{"formula": "o-HfO2", "sg": "Pca21, orthorhombic", "case": "defect pair of a fluorine-on-oxygen substitution and a scandium-on-hafnium substitution, charge -1, spin 1/2, on the O site with 3 Hf at a mean 2.10 Å, about C1 symmetry, nucleus: Sc with 6 O at 2.11 to 2.36 Å and 1 F at 2.14 Å, part of the defect, 3.89 Å from the atom with the most spin", "xc": "r²SCAN on HSE06 geometries", "remark": "transition-metal guests' couplings missed their lab check; this charge is never the stable one; the electron may be partly the host's own", "isotropic ⁴⁵Sc hyperfine coupling constant A_iso [MHz]": -2.69, "anisotropic hyperfine constant b of ⁴⁵Sc (A∥ = a + 2b) [MHz]": -0.73}
{"formula": "4H-SiC", "sg": "P63mc", "case": "Sc on Si's site next to Sc on Si's site, 4H polytype, charge -1, spin 1/2, on the quasi-cubic site of Si and the quasi-cubic site of Si, about C1 symmetry, nucleus: Sc with 4 C at 2.09 to 2.14 Å, part of the defect, 2.09 Å from the atom with the most spin", "xc": "PBEsol on HSE06 geometries", "remark": "transition-metal guests' couplings missed their lab check", "isotropic ⁴⁵Sc hyperfine coupling constant A_iso [MHz]": -8.33, "anisotropic hyperfine constant b of ⁴⁵Sc (A∥ = a + 2b) [MHz]": 23.7}